Formula & Space group & System & Functional & Remark & Theoretical bandgap energy [eV] \\
\hline
Sr8Ag & I4/mmm & (001) surface, 8.8 Å film & hybrid DFT (HSE06) & - & 0.00 \\
Ge2Si & I41/amd, #141 & (101)-oriented surface, 7.7 Å film with H-terminated surfaces & HSE06@PBE & - & 1.91 \\
Br2CsF & P4/mmm, #123 & - & mTASK & - & 3.18 \\
Ca3CrN3 (calcium chromium nitride) & Cmcm, #63 & - & hybrid DFT (HSE06) & doubtful & 1.24 \\
Ti-Rh-Pt-Au compound TiRhPtAu & I-4m2, #119 & - & r²SCAN+SOC & - & 0.00 \\
Ba-Ca-Sn compound BaCa2Sn & Cmcm, #63 & - & HSE03+SOC & - & 0.00 \\
Sc-Ir-Cu-Al compound Sc4IrCu2Al & R-3m, #166 & (10-10)-oriented surface, slab thickness = 5.3 Å & HISS & - & 0.00 \\
Fe-Pt compound FePt2 & I4/mmm, #139 & (101)-oriented surface, slab thickness = 13.2 Å & DFT (r2SCAN) & - & 0.00 \\
Fe3Ge (iron germanide) & Pm-3m, #221 & (311)-oriented surface, slab thickness = 5.4 Å & hybrid DFT (HSE06) & - & 0.00 \\
Hf2MnB2 (hafnium manganese boride) & P4/mbm, #127 & (101)-oriented surface, slab thickness = 4.4 Å & DFT-PBEsol & - & 0.00 \\
BaGdO2 & R-3m & (11-20) surface, 7.1 Å film & hybrid DFT (HSE06) & - & 0.00 \\
Ca-Ti-Ga compound CaTi2Ga4 & I4/mmm, #139 & (100)-oriented surface, slab thickness = 3.4 Å & hybrid DFT (HSE06) & - & 0.00 \\